DFT results

[r²SCAN] AlB2-type BaGa2, (11-20) slab, 13.1 Å film: mean density of states in a window of roughly ±0.2 eV centred on E_F = 0.759 states/eV per atom
[r²SCAN] Mg2Pd3Zn in P4/mmm, no. 123, (110) slab, 8.4 Å film (remark: doubtful): mean density of states in a window of roughly ±0.2 eV centred on E_F = 0.347 states/eV per atom
[PBEsol] CaCuAl in I4/mmm, (100) surface, 8.6 Å film (remark: doubtful): mean density of states in a window of roughly ±0.2 eV centred on E_F = 0.488 states/eV per atom
[HSE12] Sc2Se in Pnma, (100) surface, 14.4 Å film: mean density of states in a window of roughly ±0.2 eV centred on E_F = 0.591 states/eV per atom
[r²SCAN] Ti4Co3 in P63/m, no. 176, (0001) slab, 8.4 Å film: mean density of states in a window of roughly ±0.2 eV centred on E_F = 1.029 states/eV per atom
[PBEsol] Sn3AsTe2 in I4/mmm, no. 139, (110) slab, 9.1 Å film: mean density of states in a window of roughly ±0.2 eV centred on E_F = 0.481 states/eV per atom
[vdW-DF] RhCoCu2Al6 in P3m1, no. 156, (11-20) slab, 4.1 Å film (remark: doubtful): mean density of states in a window of roughly ±0.2 eV centred on E_F = 0.595 states/eV per atom
[PBEsol] SrPdRuGe2 in I-4m2, no. 119: mean density of states in a window of roughly ±0.2 eV centred on E_F = 0.351 states/eV per atom, G_H = 59.45 GPa, Young's modulus (Voigt–Reuss–Hill average) = 147.6 GPa, C11 = 184.9 GPa, C12 = 76.92 GPa, C13 = 59.91 GPa